Calculated properties

Within PBEsol, Hf2Te3Se5 (Pm) is found to have a longitudinal sound velocity vl (polycrystalline) of 3.138 km/s, a S-wave velocity of the polycrystalline material of 2.017 km/s and an elastic Debye temperature θD of 221.9 K.
Within HSE06, Sn incorporated on the Sc sublattice (Sn_{Sc}) (site 2 of 2) in discandium trisulfide (Fddd) (1 of 16 replaced) is found to have a substitution energy of 5.20 eV.
Within r2SCAN+D3(BJ), Cu₂Au₇ (101̄0) (P6̄2m) (thickness t = 20.0 Å) is found to have a density of states within about 0.2 eV of the Fermi energy of 0.259 states/eV per atom.
VTi₃B₄ (Cm) was studied in MACE-MPA-0 (machine-learned potential), where its S-wave velocity of the polycrystalline material equals 6.059 km/s and its elastic Debye temperature θD equals 918.0 K.